DFT results

formula & space group & system & method & remark & result \\
\hline
Nb$_2$OF$_4$ & Im$\bar{3}$m & - & r2SCAN & the magnetic order is undecided & largest atom-resolved magnetic moment 0.10 Bohr magnetons; spontaneous magnetization 0.06 T; absolute spin polarisation at the Fermi level 27 % \\
Ti8N7 & Fm-3m & - & isotropic Eliashberg theory in PBEsol & - & isotropic Eliashberg T$_c$ 18.0 K \\
AcScO$_3$ & R$\bar{3}$c & - & HSE06 & - & computed electronic band gap 5.76 eV \\
BaPbSn$_2$O$_6$ & R3 & - & r2SCAN+rVV10 & - & incompressibility 152 GPa \\
CuTiO$_3$ & P$\bar{1}$ & - & r2SCAN & - & modulus of rigidity (G) 64 GPa; Young's modulus E 165 GPa \\
Bi4Ni2O9 & Pna21 & - & r2SCAN+U & - & calculated density 9.18 g cm⁻³ \\
Y$_4$C$_3$ & I$\bar{4}$3d & - & HSE06 & - & computed electronic band gap 1.14 eV \\
FeCoSi2 & P21 & - & r2SCAN & - & modulus of rigidity (G) 145 GPa; Young's modulus E 361 GPa \\
(100) ordered CdSb$_{0.5}$As$_{0.5}$ surface & Pca2$_1$ & - & r2SCAN+rVV10 & - & specific surface energy 0.55 J/m2 \\
AuS & P2$_1$/c & - & r2SCAN+rVV10 & - & incompressibility 57 GPa \\
BaSrSn & Pnma & temperature: 300 & r2SCAN & - & lattice thermal conductivity along the most conductive direction at 300 K (BTE, r2SCAN) 1.11 W/(m·K); lattice contribution to the thermal conductivity at 300 K (directional average, single isotope per element, r2SCAN + BTE) 1.05 W/(m·K); r2SCAN BTE 4ph share of heat-carrying phonon scattering at T = 300 K 10.5 %; mean free path above which phonons carry half of the heat at 300 K (Boltzmann transport, r²SCAN) 15.2 nm; lattice contribution to the thermal conductivity along a at 300 K (Boltzmann transport, r2SCAN functional) 0.91 W/(m·K); phonon thermal conductivity along b at 300 K from r²SCAN Boltzmann transport calculations 1.10 W/(m·K) \\
HfTi$_2$Mo$_3$Si$_{12}$ & C222 & - & r2SCAN & - & calculated density 5.96 g cm⁻³; E$_{hull}$ (compound itself excluded from the hull) 45 meV/atom; cohesive energy (E$_{coh}$) 5.39 eV atom⁻¹; N(E$_F$) 0.36 per eV per atom \\